Simulation summary

formula; space group; method; result
Ag2B2TeS2Se; C2; PET-OMat-S (machine-learned potential); "shear modulus (Hill average) 27.72 GPa; Young's modulus (Hill average) 73.29 GPa; highest zone-centre vibration of the computed cell 660.4 cm⁻¹; Poisson's ratio (Hill average) 0.322; longitudinal speed of sound in a polycrystal 4.329 km/s; transverse speed of sound in a polycrystal 2.219 km/s"
Rb4OCl2; I4/mmm; SevenNet-l3i5 (machine-learned potential); "shear modulus (Hill average) 7.06 GPa; Young's modulus (Hill average) 18.42 GPa; elastic constant C11 28.51 GPa; elastic constant C12 5.63 GPa; elastic constant C13 9.85 GPa; elastic constant C33 35.16 GPa"
InGaS3; P63/mmc, no. 194; PBEsol; "shear modulus (Hill average) 27.17 GPa; Young's modulus (Hill average) 73.22 GPa; elastic constant C11 111.4 GPa; elastic constant C12 81.66 GPa; elastic constant C13 47.66 GPa; elastic constant C33 143.2 GPa"
calcium magnesium silicide; F-43m, no. 216; PBEsol+D3; "shear modulus (Hill average) 32.43 GPa; Young's modulus (Hill average) 79.31 GPa; elastic constant C11 104.3 GPa; elastic constant C12 19.31 GPa; elastic constant C44 27.04 GPa"
K2RbErI6; R3; SevenNet-l3i5 (machine-learned potential); "shear modulus (Hill average) 1.89 GPa; Young's modulus (Hill average) 5.13 GPa; elastic constant C11 8.66 GPa; elastic constant C12 5.43 GPa; elastic constant C13 5.15 GPa; elastic constant C33 6.98 GPa"
TiIr7; Fm-3m, no. 225; SevenNet-l3i5 (machine-learned potential); "shear modulus (Hill average) 127.9 GPa; Young's modulus (Hill average) 341.5 GPa; elastic constant C11 446.2 GPa; elastic constant C12 294.8 GPa; elastic constant C44 181.8 GPa; Poisson's ratio (Hill average) 0.335"
Hf6Al3CN2; C2/m, no. 12; PET-OMat-S (machine-learned potential); "shear modulus (Hill average) 79.09 GPa; Young's modulus (Hill average) 199.2 GPa; highest zone-centre vibration of the computed cell 623.1 cm⁻¹; energy of mixing from Hf2AlN and Hf2AlC in the R-3m structure -15.96 meV/atom; Poisson's ratio (Hill average) 0.259; longitudinal speed of sound in a polycrystal 4.878 km/s"
HfZrTiN3; P3m1, no. 156; PET-OMat-S (machine-learned potential); "shear modulus (Hill average) 143.4 GPa; Young's modulus (Hill average) 359.6 GPa; elastic constant C11 419.1 GPa; elastic constant C12 138.3 GPa; elastic constant C13 167.9 GPa; elastic constant C33 404.8 GPa"
Al5Bi2AsSb2; R3m, no. 160; PET-OMAD-S (machine-learned potential); "shear modulus (Hill average) 26.31 GPa; Young's modulus (Hill average) 66.64 GPa; elastic constant C11 86.01 GPa; elastic constant C12 29.64 GPa; elastic constant C13 25.31 GPa; elastic constant C33 95.86 GPa"
RuCuSn; P4/nmm, no. 129; PET-MAD-S 1.6 (machine-learned potential); "shear modulus (Hill average) 53.15 GPa; Young's modulus (Hill average) 142.0 GPa; elastic constant C11 179.9 GPa; elastic constant C12 117.5 GPa; elastic constant C13 126.4 GPa; elastic constant C33 205.6 GPa"
MgZnAl; Imma; PET-OMAD-S (machine-learned potential); "shear modulus (Hill average) 22.58 GPa; Young's modulus (Hill average) 60.81 GPa; Poisson's ratio (Hill average) 0.346; longitudinal speed of sound in a polycrystal 5.049 km/s; transverse speed of sound in a polycrystal 2.449 km/s; elastic Debye temperature 317.7 K"
TlSbBr6; C2/m, no. 12; r2SCAN; "shear modulus (Hill average) 3.48 GPa; Young's modulus (Hill average) 9.01 GPa; Poisson's ratio (Hill average) 0.295; longitudinal speed of sound in a polycrystal 1.649 km/s; transverse speed of sound in a polycrystal 0.889 km/s"